VSi2 (Fm-3m)
functional: rSCAN
remark: doubtful: it includes the strain energy of another functional's geometry
total-energy difference E − E_P6422: 716.0 meV atom⁻¹